Calculated properties

Formula  Symmetry  System  Method  Remark  Result
silanol-terminated SiO2 (α-cristobalite, (101) face) with 4.9 single ≡Si–OH sites per nm²  -  surface O atom (bonded to Si, and to Al of the adsorbate; 0.3 Å below the adsorbate-free surface's top heavy atom) beside the adsorbed product of the step O-AlMe2* + N2H4 → O-AlMe(NHNH2)* + CH4 (earlier: AlMe3 monomer binds at O-H and loses Me as CH4), adsorbed at an areal density of 0.61/nm²  r2SCAN on r2SCAN+rVV10 geometries  the product may have lower forms  Bader charge on O in the ground state -1.63 e; final-state Bader charge of O, including the core-hole charge -0.89 e
C  Fd-3m  interstitial N, charge -1, C2v symmetry, local vibrational mode: the highest of 2, mainly a stretch of C-N  DFT-r2SCAN  -  fraction of the mode's kinetic energy on a C atom 1.27 Å from the defect's N atom 0.57; proportion of the vibrational mode's kinetic energy localised on the nitrogen of the defect 0.41; vibration angle of the defect's N atom from a ⟨100⟩ direction 0 deg
wurtzite AlN  P63mc  Ge on Al's site next to O on N's site, charge -1, spin 1/2, about C1 symmetry, nucleus: Al with 4 N at 1.88 to 1.90 Å, 5.15 Å from the atom with the most spin  DFT-HSE06  this charge is never the stable one; the isotropic part lacks core polarization  isotropic ²⁷Al HFCC 15.8 MHz; ²⁷Al anisotropic hyperfine constant b (A∥ = a + 2b) 0.96 MHz
freestanding (011)-oriented HfO2 thin film 8 cation layers thick, cut from the ferroelectric orthorhombic Pca2_1 phase  -  polarization along c, per 37 Å² cell: 2 H2O on each side, 1 H⁺ removed from the positive side and added to the negative side  r2SCAN+rVV10  not checked against measurements; the bare film is only metastable; sensitive to the arrangement of H  IP − IP_bare (each from the bulk valence band edge and averaged over both faces) 0.41 eV
4H-SiC  -  complex of Si-site vanadium and H in an interstitial position, 4H polytype, charge -1, spin 1/2, on the hexagonal site of Si, about Cs symmetry, nucleus: V with 1 H at 1.66 Å and 4 C at 1.97 to 2.07 Å, part of the defect and with the most spin  DFT-HSE06  transition-metal guests' couplings missed their lab check; a mean over unlike nuclei or directions; the orbital term is left out, and may be large  ⁵¹V principal hyperfine parameter A_ii closest to zero 16.0 MHz; ⁵¹V principal hyperfine parameter A_ii of intermediate magnitude 25.0 MHz; strongest principal component of the vanadium-51 hyperfine coupling -255 MHz; core part of the ⁵¹V Fermi-contact hyperfine constant A_FC -250 MHz
amorphous indium-zinc oxide (1:2 In:Zn)  -  O atom (bonded to 1 In and 3 Zn at 1.98 to 2.18 Å), sample 3, generated by quenching, no defect introduced  HSE06 on r2SCAN geometries  such values missed their lab check; a learned potential made the glass  oxygen-17 quadrupolar coupling C_Q -2.33 MHz
amorphous phase of SnO2  -  one H2 molecule, static structure, most stable location in one simulation box, center-to-nearest-atom distance in undisturbed glass: 2.42 Å, shortest contact: H···O 2.08 Å  r2SCAN+rVV10  a learned potential made the glass; for the intact gas, which may also react with the glass  net molecular charge (Bader) 0.00 e; separation of the bonded atoms in the molecule 0.751 Å; maximum displacement d_max of any glass atom 0.10 Å; deformation energy of the glass 0.04 eV
wurtzite GaN  P6_3mc  complex of Ga-site Sc and the N self-interstitial, charge 0, spin 1/2, about C1 symmetry, nucleus: Ga with 4 N at 1.92 to 1.94 Å, 2.75 Å from the atom with the most spin  r2SCAN on HSE06 geometries  the isotropic part lacks core polarization; in a test radical the isotropic part was over 25% off the all-electron value  A_iso(⁶⁹Ga) 176 MHz; b(⁶⁹Ga) (axial hf term, A∥ = a + 2b) 18.4 MHz
gaseous GeCl4(PMe3)  -  name: tetrachloro(trimethylphosphine)germanium  binary-encounter-Bethe (BEB) theory on G0W0 levels//ωB97X-D3(BJ)  this method missed its lab check  maximum of the total ionization cross section σ_ion(E) for electron collisions 30.5 Å²
the gas-phase abstraction Ta(CH3O)5 + O → Ta(CH3O)4(HCHO) + OH  -  -  transition-state theory with Eckart tunneling on r2SCAN-D4//ωB97X-D3(BJ)  not checked against measurements; overstated, as the saddle lies below the reactants  decadic logarithm of the reaction rate constant in cm³ per molecule per second at 100 °C in the high-pressure limit -9.2; decadic logarithm of the reaction rate constant in cm³ per molecule per second at 200 °C in the high-pressure limit -9.2; decadic logarithm of the reaction rate constant in cm³ per molecule per second at 300 °C in the high-pressure limit -9.2; decadic logarithm of the reaction rate constant in cm³ per molecule per second at 400 °C in the high-pressure limit -9.1
splitting of AlF2(H2O)-OAl(OH)2(H2O) (Al2O3 model cluster) at the Al–O bond by H2O2 (its O–O bond remaining unbroken) under aqueous conditions  -  3 additional explicit H₂O, etchant at 1 mol L⁻¹, path starting with binding of the new group at the metal center  r2SCAN-D4/SMD//B3LYP-D4  this method missed its lab check; includes the metal's uptake of water; the metal may hold too few waters; forms with a further bridge, which can be much lower, were left out  G_rel of the reactant complex (RC) at 25 °C, with the infinitely separated reactants set to zero -45.6 kJ/mol; ΔG of the first intermediate (bond unbroken, new non-aqua ligand on the metal) vs. separated reactants at 25 °C -39.8 kJ/mol; TS2 free energy vs. free reactants (2 H transfers, 25 °C) -23.7 kJ/mol; Gibbs energy of the 2nd intermediate with respect to the infinitely separated reactants at 25 °C (bond retained, new group other than water coordinated to the metal) -36.2 kJ/mol; TS3 free energy vs. free reactants (Al-O bond rupture, 25 °C) 10.0 kJ/mol
OsSi  Pm-3m  free-standing 3.09 nm thick (100) film, 21 atomic planes thick, silicon outermost on each side  DFT-r2SCAN  not checked against measurements; magnetic here, unlike the bulk, perhaps spuriously  energy per atom relative to the bulk crystal at 0 K (excess atoms referenced to diamond-structure Si) 0.119 eV per atom; excess energy per unit nominal surface area at 0 K with diamond-structure silicon as the reference for surplus atoms 2.31 J/m^2